Computed values

1. wurtz-kesterite Li₂ZnGeSe₄: TASK computed band gap 2.90 eV [experimental value: band gap = 1.86 eV (monoclinic)]
2. SnMoO₄ in I4₁md: HSEsol volume 11.4 Å³ per atom
3. Pd₇Au₅ in C2/m: r2SCAN+rVV10 net moment 0.00 μB per atom
4. (0001) Ni₂MnTe₃ surface in P6₃/mmc: r2SCAN+rVV10 surface energy 0.28 J/m²
5. TiVB₄ in P6/mmm: DFT-r2SCAN shear modulus 262 GPa, Young's modulus 598 GPa
6. Co₅Al₄Ge in P4/mmm: DFT-r2SCAN (remark: the magnetic order is undecided) net moment 0.00 μB per atom
7. MgZn₄Te₅ in I-4, temperature: 300: r2SCAN+rVV10 lattice thermal conductivity in its best direction at 300 K by the Boltzmann equation in r2SCAN 14.57 W/(m K), mean lattice thermal conductivity with one isotope of each element at 300 K by the Boltzmann equation in r2SCAN 14.68 W/(m K), share of the heat-carrying phonons' scattering that is by four-phonon collisions at 300 K by the Boltzmann equation in r2SCAN 20.2 %, free path beyond which half of the heat is carried at 300 K by the Boltzmann equation in r2SCAN 478.7 nm, lattice thermal conductivity along a at 300 K by the Boltzmann equation in r2SCAN 14.57 W/(m K), lattice thermal conductivity along b at 300 K by the Boltzmann equation in r2SCAN 14.57 W/(m K)
8. TaV2C in C2/m: DFT-r2SCAN volume 12.6 Å³ per atom